## LaV3O9 (P21/m, monoclinic)
r2SCAN meta-GGA results
density: 4.19 g/cm³
energy above competing phases: 14 meV/atom
cohesive energy: 6.18 eV/atom